amorphous In-Ga-Zn oxide (In:Ga:Zn = 5:1:3), O atom (of those within 4 Å) whose 1s level changes most at an O vacancy (charge 0) by r2SCAN with a full core hole (remark: such values missed their lab check; a learned potential made the glass; some sites may ionize in a larger cell; some sites aren't minima in HSE06) → ⟨E_onset⟩ of the O K edge (mean of 21 sites, σ_abs = 0.25 Mb, broadening 1 eV, aligned to exp. ZnO peak) 531.57 eV, lowest O K-edge XAS onset energy among 21 sites (at a cross section of 0.25 Mb, broadened by 1 eV, aligned to the experimental ZnO peak) 530.71 eV, highest O K-edge XAS onset energy among 21 sites (at a cross section of 0.25 Mb, broadened by 1 eV, aligned to the experimental ZnO peak) 532.50 eV, 1σ(E_onset) for O K-edge absorption over 21 sites 0.43 eV, mean O K-edge onset energy of the 6 sites coordinated by 2 In and 1 Ga (at a cross section of 0.25 Mb, 1 eV broadening, aligned to the experimental ZnO peak) 531.70 eV, mean O K-edge onset energy of the 5 sites coordinated by 3 In and 1 Zn (at a cross section of 0.25 Mb, 1 eV broadening, aligned to the experimental ZnO peak) 531.07 eV
amorphous In-Ga-Zn oxide (In:Ga:Zn = 1:2:1), mean spectrum of 8 random O atoms, defect-free, quenched sample 6, 1 eV broadening, energy scale calibrated to ZnO's measured peak by r2SCAN with half a core hole (remark: such values missed their lab check; a learned potential made the glass) → O K-edge absorption onset at a cross section of 0.25 Mb 531.90 eV, O K-edge absorption centroid position in the 528–548 eV window 538.83 eV, O K-edge absorption peak energy (single peak) 536.7 eV
amorphous gallium-zinc oxide (2:1 Ga:Zn), O atom (neighbours Ga at 1.84 Å (which has 4 O), Ga at 1.87 Å (5 O), Zn at 2.08 Å (4 O), Zn at 2.17 Å (5 O); 2.47 Å from the defect) at an O vacancy (charge +2; the missing O was bonded to 3 Ga; nearest metals Ga at 2.4 Å, Ga at 2.5 Å, Ga at 2.6 Å, Ga at 2.8 Å and Zn at 3.0 Å), broadened by 1 eV, energy scale aligned to the experimental peak of ZnO by r2SCAN with a full core hole (remark: such values missed their lab check; a learned potential made the glass; includes a lasting rearrangement of the glass) → O K-edge absorption onset at a cross section of 0.25 Mb 533.07 eV, O K-edge absorption centroid position in the 528–548 eV window 538.88 eV, O K-edge XANES peak energy (peak 1 of 2) 535.1 eV, hν at the 2nd of 2 O K-edge absorption maxima 537.3 eV
amorphous indium-zinc oxide (1:2 In:Zn), O atom (neighbours Zn at 1.96 Å (which has 4 O), In at 2.15 Å (5 O), In at 2.15 Å (4 O), Zn at 2.21 Å (5 O); 2.2 Å from the defect) at an O vacancy (charge +2; the missing O was bonded to 1 In and 3 Zn; nearest metals Zn at 2.0 Å, Zn at 2.1 Å, Zn at 2.5 Å, In at 2.8 Å and In at 2.9 Å), broadened by 1 eV, energy scale aligned to the experimental peak of ZnO by r2SCAN with a full core hole (remark: such values missed their lab check; a learned potential made the glass; includes a lasting rearrangement of the glass) → O K-edge absorption onset at a cross section of 0.25 Mb 531.43 eV, O K-edge absorption centroid position in the 528–548 eV window 538.35 eV, O K-edge XANES peak energy (peak 1 of 4) 532.9 eV, hν at the 2nd of 4 O K-edge absorption maxima 534.8 eV, oxygen K-edge NEXAFS peak position (3rd peak out of 4) 537.1 eV, location of the 4th of 4 maxima in the O K-edge absorption cross-section 545.2 eV